PBEsol predicts that the (101) facet of MoTi4 [I4/m, No. 87] (8.7-Å-thick slab) has a surface energy per unit area of 2.34 J/m^2.
HSE06 gives the (100) surface of ZrIn2Al [I4/mmm] (8.2 Å film) (remark: doubtful: it includes the strain energy of another functional's geometry) a surface energy per unit area of 1.44 J/m^2.
r²SCAN+rVV10 predicts that the (100) surface of Hf2TiCrN4 [I-4m2] (8.8 Å film) (remark: doubtful: it includes the strain energy of another functional's geometry) has a surface energy per unit area of 1.61 J/m^2.
PBEsol predicts that the (010) facet of AgW [Cmme, No. 67] (8.9-Å-thick slab) has a surface energy per unit area of 2.01 J/m^2.
MACE-MPA-0+D3(BJ) (machine-learned potential) predicts that the (110) facet of GaAsO4 (gallium arsenate) [C2221, No. 20] (10.0-Å-thick slab) has a surface energy per unit area of 0.79 J/m^2.
WC predicts that the (100) surface of Mo2PtPd6 [C2/m] (11.0 Å film) (remark: doubtful: it includes the strain energy of another functional's geometry) has a surface energy per unit area of 2.10 J/m^2.
r²SCAN+rVV10 gives the (10-10) facet of AlCoHf [P-62m, No. 189] (17.7-Å-thick slab) a surface energy per unit area of 2.66 J/m^2.
LDA gives the (001) facet of OTi2Zn [Cmcm, No. 63] (8.2-Å-thick slab) (remark: doubtful: it includes the strain energy of another functional's geometry) a surface energy per unit area of 1.74 J/m^2.
WC predicts that the (11-20) surface of MgCd2ZnS4 [R3m] (8.0 Å film) (remark: doubtful: it includes the strain energy of another functional's geometry) has a surface energy per unit area of 0.50 J/m^2.
PBEsol predicts that the (110) facet of NiRhY3 [P21/m, No. 11] (13.7-Å-thick slab) has a surface energy per unit area of 1.43 J/m^2.
HSEsol predicts that the (100) facet of CdMgS2 [Pna21, No. 33] (3.5-Å-thick slab) (remark: doubtful: it includes the strain energy of another functional's geometry) has a surface energy per unit area of 0.40 J/m^2.
LDA predicts that the (10-10) facet of CoPt2 [P-62m, No. 189] (18.9-Å-thick slab) (remark: doubtful: it includes the strain energy of another functional's geometry) has a surface energy per unit area of 2.55 J/m^2.
PBEsol predicts that the (110) surface of Mn2ZnGa [Fm-3m] (6.2 Å film) (remark: doubtful: this method may have relaxed the cell to another structure than the given one) has a surface energy per unit area of 1.71 J/m^2.
r2SCAN gives the (10-10) facet of Al2HfPd3 [P-3m1, No. 164] (3.8-Å-thick slab) a surface energy per unit area of 1.80 J/m^2.
r2SCAN predicts that the (100) facet of Ac2H4S2Sr [I4/mmm, No. 139] (6.2-Å-thick slab) has a surface energy per unit area of 1.00 J/m^2.
PBEsol gives the (101) surface of W3B2 [P4/mbm] (5.6 Å film) a surface energy per unit area of 3.64 J/m^2.